{"formula": "(001) Sn surface", "sg": "Cmce, no. 64", "case": "6.5 Å film", "xc": "r2SCAN", "remark": "doubtful: it includes the strain energy of another functional's geometry", "γ_surf [J m⁻²]": 0.3, "experiment": "Sn (I41/amd): mean surface energy 0.69 J/m²"}
{"formula": "LiAg2Al", "sg": "Fm-3m, no. 225", "case": "neutral missing lithium atom, 32-atom cell", "xc": "PBE", "remark": "doubtful", "mean density of states in a window of roughly ±0.4 eV centred on E_F [states/eV per atom]": 0.305}
{"formula": "Rb2ZnNiCl6", "sg": "P-3m1, no. 164", "xc": "LDA", "maximum local spin moment [μB]": 1.405}
{"formula": "ZrPtSe4", "case": "2D sheet", "xc": "PBEsol", "remark": "doubtful: the cell and its end members may not have kept one structure", "E_mix (reference: PtSe2 and ZrSe2 sheets of the same type) [meV/atom]": 98.61}
{"formula": "(10-10) SiSn surface", "sg": "P63mc, no. 186", "case": "11.1 Å film, hydrogen-capped", "xc": "PBE", "EA [eV]": 3.7}
{"formula": "CdHg3Te4", "sg": "P-43m", "xc": "PBE0", "remark": "doubtful: the run may have ended in a false, metastable or unconverged electronic or spin state", "calculated electronic band gap [eV]": 0.0}
{"formula": "Co", "sg": "Fm-3m", "xc": "PBE", "unit-cell parameter a [Å]": 3.516, "volumetric mass density [g/cm^3]": 9.005, "nearest-neighbor distance averaged over all atoms [Å]": 2.486, "average distance d_avg from Co to the 12 nearest atoms [Å]": 2.486, "experiment": "a = 3.54 Å (fcc, 300 K), density 8.8 g/cm³ (fcc, 298 K)"}
{"formula": "(11-20) CuPt-ordered GaAlAs2 surface", "sg": "R3m, no. 160", "case": "8.0 Å film", "xc": "HSE06@PBE", "calculated electronic band gap [eV]": 1.7}